Q: What does DFT (r2SCAN) give for an extra Ru atom in organosilicate glass (SiCOH) with one methyl group to three Si (charge +1, Fermi level at mid-gap, mean over cells' lowest sites) (remark: not checked against measurements; the glass is a bond-switching model)?
A: The solution energy (against bulk Ru) is 4.88 eV and the solution energy (against a free Ru atom) is -1.39 eV.

Q: What does HSE06 on r²SCAN geometries give for an extra K atom in porous OSG (SiCOH) with CH3:Si = 2:3 (charge 0, mean over cells' lowest sites) (remark: not checked against measurements; the glass is a bond-switching model; charge or spin leaves the guest in some cells)?
A: The solution energy (against a free K atom) is -0.20 eV.